crystal	symmetry	case	experimental value	theory	calculated band gap [eV]
CoPd(11-20) surface	P-6m2, no. 187	t_film = 6.6 Å	bulk Pd0.5Co0.5 (alloy): band gap 0 eV (metallic, no gap)	PBEsol	0.00
RbVBr3(10-10) surface	P63/mmc, no. 194	t_film = 6.3 Å	-	HSE06	3.37